Compound, Case, Theory, Remark, Piezoelectric constant e33 [C/m²], Piezoelectric constant e31 [C/m²], Piezoelectric constant e32 [C/m²], Piezoelectric constant e15 [C/m²], Piezoelectric constant e24 [C/m²]
"HfO₂:(Sr,Mo) in the polar Pca2₁ phase, on 6.25% and 6.25% of cation sites respectively", "fully relaxed (zero stress), one Hf₂₈Sr₂Mo₂O₆₄ SQS realization, single ferroelectric domain, Voigt axes 1 ∥ long lattice vector and 3 ∥ P counted from fluorite", HSE06, not checked against measurements, -2.26, -3.78, -2.31, -0.58, 0.46